First-principles data

| compound | space group | functional | remark | top optical phonon [cm⁻¹] |
|---|---|---|---|---|
| orthorhombic ordered W0.5Mo0.5O2 | Cmmm | DFT (PBE) | without LO-TO splitting | 698 |